Simulation summary

formula  system  functional  remark  ¹⁷O quadrupole coupling C_Q (eQV_zz/h) [MHz]
a-InGaZnO4 cooled at a rate of 270 × 10¹² K/s  O atom (bonded to 2 Ga and 1 Zn; 3.44 Å from the defect) at interstitial H (charge -1; as a hydroxyl; nearest metals In at 2.7 Å, In at 2.8 Å, Ga at 3.2 Å, In at 3.5 Å and Zn at 3.5 Å)  LAK on r²SCAN geometries  such values missed their lab check; a learned potential made the glass; it may ionize in a larger cell; metals trap two of the electrons, and in HSE06 such forms are almost never as stable as charge +1  4.67